| crystal | symmetry | system | method | remark | DOS within ~0.2 eV of EF [states/eV per atom] |
|---|---|---|---|---|---|
| Ni6SnSe2 | I4mm | (100) surface, 5.5 Å film | HSE06 | - | 0.365 |
| CaZnIn4 | - | (110) film, about 13 Å thick (on the ordered crystal's own axes), with Sr for the outermost Ca | HISS | doubtful | 0.317 |